Calculated properties

compound & space group & system & lab value & method & remark & IP [eV] \\
\hline
CaAuAs (11-20) & #186 & 11.0 Å slab & - & TM & - & 3.99 \\
Sr$_3$AsBi (100) & #59 & 9.6 Å slab & - & WC & - & 3.90 \\
RbNa2H3 & Immm & (100) surface, 7.6 Å film & - & SOGGA & - & 3.83 \\
ScSeCl & #59 & ultrathin sheet, 2-layer slab & - & DFT-r2SCAN & - & 6.34 \\
scandium(III) telluride (Sc$_2$Te$_3$) & #15 & (010)-oriented surface, 6.1 Å slab & - & DFT-HSE06 & - & 5.30 \\
In3AsS3 & Cm & (010) surface, 6.1 Å film & - & r²SCAN+rVV10 & - & 5.71 \\
Sn2PtS5Se & - & neutral Sn vacancy (next to 6 S) in a sheet, 27-atom cell & - & EV93 & doubtful & 4.98 \\
GdLuO$_3$ (001) & #62 & 8.4 Å slab & - & HISS & - & 6.92 \\
W2S3Te & C2/m & sheet, 1 layer & - & rev-vdW-DF2 & doubtful & 6.02 \\
bismuth fluoride (BiF$_3$) & #62 & (100)-oriented surface, 6.5 Å slab & - & AM05 & - & 7.58 \\
Li$_2$TlMnBr$_6$ (100) & #2 & 10.4 Å slab & - & DFT-PBEsol & doubtful: the cells may differ in a second way, such as a distortion that only some of them made, so their differences needn't come from the stated change & 6.00 \\
BaCF (010) & #12 & 10.8 Å slab & - & HISS & - & 5.29 \\
In$_5$NP$_2$Sb$_2$ (11-20) & #160 & 8.4 Å slab & - & rev-vdW-DF2 & - & 5.03 \\
VTaO$_4$ (001) & #14 & 5.0 Å slab & - & DFT-HSE06 & - & 6.16 \\
Ga$_2$SeTe$_2$ (010) & #9 & 7.0 Å slab & - & HISS & - & 5.26 \\
MgCu$_2$SiSe$_4$ (100) & #121 & 8.5 Å slab & - & GAM & doubtful: the cells may differ in a second way, such as a distortion that only some of them made, so their differences needn't come from the stated change & 5.25 \\
ScAgSe$_2$ (100) & #19 & 6.0 Å slab & - & DFT-PBEsol & - & 5.25 \\
wolframite nickel(II) tungstate (010) & - & 11.2 Å slab & - & DFT-PBEsol & not the ground state & 7.15 \\
nickel(II) pyrophosphate (Ni$_2$P$_2$O$_7$) & #12 & (110)-oriented surface, 14.9 Å slab & - & sX-LDA & not the ground state & 8.75 \\
K2Mg2Si2O7 & P-31m & (10-10) surface, 8.8 Å film & - & sX-LDA & - & 5.36 \\
ordered K$_{0.6}$Na$_{0.4}$I (010) & #71 & 13.7 Å slab & - & HISS & - & 6.73 \\
CsCrSe2 & R-3m & (11-20) surface, 7.7 Å film & - & HISS & - & 4.11 \\
CsZnAs (11-20) & #187 & 10.6 Å slab & - & HISS+SOC & - & 3.75 \\
alpha-calcium fluoride (311) & - & 4.9 Å slab & CaF2 (Fm-3m): ionisation energy 11.96 eV (printed as work function, Fermi energy plus half the gap) & DFT-r2SCAN & - & 6.95 \\